Q: What does r2SCAN meta-GGA give for an O atom (neighbours Ga at 2.00 Å (which has 5 O), Ga at 2.02 Å (4 O), In at 2.25 Å (4 O), In at 2.27 Å (3 O); 3.01 Å from the defect) at an O vacancy holding one H (charge 0; as H on metal; the missing O was bonded to 2 In and 2 Zn; nearest metals In at 1.8 Å, In at 2.2 Å, Zn at 2.3 Å, Zn at 2.5 Å and Ga at 4.0 Å) in amorphous InGaZnO4 of low density (5.24 g/cm³) (remark: a learned potential made the glass; this form is never the stable one in HSE06)?
A: The s-orbital spin population in the atom's PAW sphere is 0.015 electrons and the p contribution to the atom's net spin in its projector augmented-wave (PAW) sphere is 0.088 electrons.

Q: What does LAK on r2SCAN geometries give for an In atom (neighbours O at 2.05, 2.09, 2.14, 2.18 and 2.20 Å; nearest metal Zn at 2.92 Å; 5.15 Å from the defect) at an O vacancy (charge +1; the missing O was bonded to 1 In, 2 Ga and 1 Zn; nearest metals Ga at 1.7 Å, Zn at 2.2 Å, In at 2.6 Å, Ga at 2.8 Å and Ga at 3.1 Å) in amorphous In-Ga-Zn oxide (In:Ga:Zn = 1:3:6) (remark: a learned potential made the glass; this form is never the stable one in HSE06)?
A: The s-orbital spin population in the atom's PAW sphere is 0.002 electrons, the p contribution to the atom's net spin in its projector augmented-wave (PAW) sphere is 0.001 electrons and the d contribution to the atomic spin moment inside the PAW sphere is 0.001 electrons.